{"compound": "Si: silicon with 1 B added and 4 Si removed, in charge state −2, structure f45c5e", "method": "PBEsol", "energy difference ΔE with respect to the starting configuration [eV]": -1.83}